Within PBE+D3, a freestanding sheet of BiSbSTe2 (#12) (number of layers: 2) is found to have a cleaving energy of 0.31 J m⁻².
Within r2SCAN+rVV10, Sn2PtS3Se3 (#8) is found to have a CBM effective mass of 0.68 m0.
Within WC, rock-salt magnesium sulphide (001) (10.4 Å slab) is found to have an electron affinity χ of 2.62 eV.
tetragonal perovskite strontium stannate was studied in DFT (PBEsol), where its E_f equals -2.34 eV per atom.
Cd2SeS (P4/mmm) was studied in DFT (PBE), where its mass density equals 6.262 g/cm³, its nearest-neighbor distance averaged over all atoms equals 2.813 Å, its average distance between S and its 6 nearest neighbours equals 2.813 Å and its average distance between Se and its 6 nearest neighbours equals 2.813 Å.
Within DFT (PBE), a neutral Ga vacancy (site 1 of 2) in InGa2N3 (#186) (periodic cell with 36 atoms) is found to have an average outward displacement of the defect's nearest neighbors of 0.373 Å and a maximum host-atom displacement of 0.420 Å.
Within DFT (PBE), the (010) surface of BaNCSCl (P21/m) (4.6 Å film) is found to have an ionisation energy of 6.42 eV.
Within MACE-MPA-0 (machine-learned potential), CaAg (001) (#63) (4.7 Å slab) is found to have a surface formation energy of 0.60 J m⁻².
Within PBE+D3(BJ), a sheet of 1T-TaS2 (P-3m1) (2 layers) is found to have a calculated electronic band gap of 0.00 eV.
Within DFT (r2SCAN), Na2Ag3Cl5 (010) (#12) (5.9 Å slab) (remark: doubtful: it includes the strain energy of another functional's geometry) is found to have a surface formation energy of 0.40 J m⁻².
Sc2InGaO6 (#146) was studied in TPSS, where its calculated largest energy gap near the Fermi level equals 3.396 eV and its calculated energy separation between the highest filled and lowest empty states equals 3.396 eV.
Within DFT (PBEsol), TiNiGe (010) (#62) (3.8 Å slab) is found to have a work function Φ of 4.24 eV.
Within DFT (PBEsol), TiWRuCu (P4mm) is found to have an atomic volume of 14.0 Å^3/atom.
A neutral K vacancy in K2TaNbO6 (#225) (pure-element reservoirs, 30-atom supercell) was studied in DFT (PBE) (remark: doubtful: it includes the strain energy of another functional's geometry), where its E_f equals 4.29 eV.
Pt2GeSi (Pmn21) was studied in PET-OMat-S (machine-learned potential) (remark: without LO-TO splitting), where its highest phonon wavenumber at q = 0 (without LO–TO splitting) equals 384 cm-1.
A freestanding sheet of Ta2Mo2Se5S3 was studied in DFT (PBE), where its density of states N(E) averaged over approximately E_F ± 0.4 eV equals 0.471 states/eV per atom.
Within DFT (PBE), the (010) surface of HfZrO4 (P21/c) (9.8 Å film) is found to have a nearest-neighbor distance averaged over all atoms of 2.011 Å, a separation of the film's two opposite outermost atomic planes of 9.319 Å and a minimum atomic pair distance r_min of 1.977 Å.
Li incorporated on the Ag sublattice in AgCuAl3 (#156) (1 out of 6) was studied in DFT (r2SCAN), where its density of states N(E) averaged over approximately E_F ± 0.4 eV equals 0.268 states/eV per atom.
A sheet of Bi2Sb2S3Te3 (Cm) (1 layer) was studied in HSE06@PBE, where its calculated electronic band gap equals 1.21 eV.
InAlN2 (#31) was studied in DFT (PBEsol), where its cell parameter a equals 3.296 Å, its length of lattice vector b equals 5.844 Å, its c-axis length equals 5.289 Å, its mass density equals 5.536 g/cm³, its nearest-neighbor distance averaged over all atoms equals 1.948 Å and its minimum atomic pair distance r_min equals 1.870 Å.
Within optB88-vdW, Ti incorporated on the Hf sublattice in B1 hafnium monocarbide (1 out of 16) is found to have a density of states N(E) averaged over approximately E_F ± 0.4 eV of 0.142 states/eV per atom.
Within DFT (r2SCAN), PtPdGeSi (010) (#26) (6.2 Å slab) (remark: doubtful: it includes the strain energy of another functional's geometry) is found to have a surface formation energy of 1.82 J m⁻².
Within DFT (PBEsol), SiGe (001) (#51) (H-terminated 11.2 Å slab) is found to have a calculated electronic band gap of 1.06 eV. In experiments on Si0.5Ge0.5 (alloy, amorphous), the optical gap is 1.45 eV (film, hydrogenated a-Si,Ge:H, about 50 at.% Ge, glow discharge, Tauc plot).
Within DFT (PBE), N substituting for C (site 2 of 2) in Zr5Al2C3 (C2/m) (1 in 9) is found to have a density of states N(E) averaged over approximately E_F ± 0.4 eV of 0.326 states/eV per atom.